Calculated properties

Formula & Symmetry & Case & Theory & Remark & Result \\
\hline
the reaction Mo(PF3)6* → Mo(PF3)5* + PF3* on Mo(110) precovered with 6.8 NH per nm² & - & 1.75 nm² cell & rev-vdW-DF2 & this method missed its lab check on clean surfaces' barriers; only an estimate, as no saddle converged & activation barrier from the adsorbed reactant 1.05 eV; energy of the transition state relative to the gas-phase reactant 0.54 eV \\
Ru & P63/mmc & Ta-N pair (Ta on Ru's site and interstitial N), 96-site supercell & RPBE on rescaled r²SCAN geometries & not checked against measurements & binding energy (of the most stable configuration found, positive if they attract) 0.535 eV \\
cubic BAs & F-43m & Si on B's site next to Si on B's site, in its lowest form at each charge & HSE & the pair may not be bound; not checked against measurements & transition level above the valence band top at a hydrostatic volume change of -1.5% (+1/0) 1.442 eV; transition level above the valence band top at a hydrostatic volume change of +1.5% (+1/0) 1.472 eV; transition level above the valence band top at -2% biaxial strain in the (001) plane in the most favourable orientation (+1/0) 1.234 eV; transition level above the valence band top at +2% biaxial strain in the (001) plane in the most favourable orientation (+1/0) 1.315 eV; transition level above the valence band top at -1% strain under uniaxial stress along [110] in the most favourable orientation (+1/0) 1.333 eV; transition level above the valence band top at +1% strain under uniaxial stress along [110] in the most favourable orientation (+1/0) 1.415 eV \\
amorphous Si2N2O & - & reaction Si-N + CH3OH → Si-OCH3 + H-N of one molecule with one Si-N bond, at one 1.75 Å bond picked as typical, with the attacked Si bonded to 1 O and 3 N, and the leaving N to 3 Si at angles of 87° and 134° to the bond & rev-vdW-DF2 on r²SCAN+rVV10 geometries & barely checked against measurements; a learned potential made the glass; other bonds change too; probably about 0.2 eV too low, to judge by coupled cluster on molecules; the attacked bond doesn't fully break & transition-state energy (relative to the free gas and the empty glass) 2.77 eV \\
elementary step SiH4* → SiH3* + H* on NiSi2(111) (Si termination) with CH2CHCH2 pre-adsorbed at 5.2 per nm² & - & 1.15 nm² cell & r²SCAN+rVV10//rev-vdW-DF2 & not checked against measurements; the surface itself rearranges; the layer has a lower arrangement that the search missed; the search may have missed a lower arrangement of the layer & reaction energy (each species adsorbed separately) -0.86 eV \\
3C-silicon carbide & - & scandium atom occupying a silicon lattice site, 3C polytype, charge 0, spin 1/2, about C3v symmetry, nucleus: C with 3 Si at 1.87 Å and 1 Sc at 2.17 Å, with the most spin & PBEsol on HSE06 geometries & - & isotropic ¹³C hyperfine coupling a 32.4 MHz; axial ¹³C hyperfine coupling b (A∥ = a + 2b) 35.8 MHz; net spin on the atom (in its Voronoi cell) 0.376 electrons \\
Pd(111) at a terrace loading of 1.0 Br/nm² & - & etch step *Pd + *Br → PdBr(g) (the Pd is an adatom, and takes Br from the terrace), 1.05 nm² cell & RPBE//r²SCAN+rVV10 & not checked against measurements; its electronic state is in doubt; the open-shell product is less sure & reaction energy (to the separated products) 2.07 eV; desorption energy of the gaseous product 2.04 eV \\
m-hafnium oxide & - & beryllium atom occupying a hafnium lattice site, charge -1, spin 1/2, about C1 symmetry, nucleus: Hf with 7 O at 2.02 to 2.34 Å, 2.11 Å from the atom with the most spin & r²SCAN on HSE06 geometries & this charge is never the stable one; the isotropic part lacks core polarization & isotropic ¹⁷⁷Hf hyperfine coupling a -29.1 MHz; axial ¹⁷⁷Hf hyperfine coupling b (A∥ = a + 2b) 1.32 MHz \\
tetragonal hafnium silicate & I4_1/amd & iron atom occupying a hafnium lattice site, net spin 7 μB at charge +1 and 6 μB at charge 0, in a metastable form at charge 0 & r²SCAN & one charge would lose its carrier to a band; depends on the cell's size; such values missed their lab check & effective phonon energy (charge +1, along the +1/0 configuration coordinate) 16 meV; relaxation energy (charge 0, from the geometry of charge +1) 0.37 eV; Huang Rhys factor (charge 0, from the geometry of charge +1) 6.4; effective phonon energy (charge 0, along the +1/0 configuration coordinate) 20 meV; emission width at 0 K (electron capture at charge +1) 0.40 eV \\
pristine (0001) facet of α-phase Al2O3 & - & O atom (bonded to W, and to Al of the surface) of intact adsorbed WOCl4, coverage 0.73 per nm² & r²SCAN ΔSCF on r²SCAN+rVV10 geometries & its lab check passed, but had no case like this; partly dissociated, with a bond stretched by over 18%; at best metastable, as a reacted form is lower; a bond of the surface opens & initial-state part of the O 1s shift (relative to the substrate's own line) 3.17 eV \\
amorphous gallium-zinc oxide (5:1 Ga:Zn) & - & Ga atom (with a share of the trapped electrons; neighbours O at 1.90, 1.91 and 1.91 Å; nearest metal Ga at 2.47 Å; 1.51 Å from the defect) at an O vacancy with one H 2.8 Å away (charge -1; as H on metal; the missing O was bonded to 3 Ga; the metals nearest to the vacant site are Ga at 1.5 Å, Ga at 1.6 Å, Ga at 2.3 Å, Ga at 2.9 Å and Ga at 3.1 Å) & r²SCAN & a learned potential made the glass; metals trap two of the electrons & gain of s electrons in the atom's sphere (relative to the same atom without the defect) 0.09 \\
CH3CHOH* on Rh(111) at an acac precoverage of 1.9 nm⁻² & - & 1.57 nm² cell, acac: acetylacetonate & rev-vdW-DF2 & - & shortest bond from adsorbate C to surface Rh 2.09 Å; shortest bond from adsorbate O to surface Rh 2.20 Å; longest C-H bond length within the adsorbate 1.11 Å; C-C bond length within the adsorbate 1.51 Å; C-O bond length within the adsorbate 1.45 Å; O-H bond length within the adsorbate 1.01 Å \\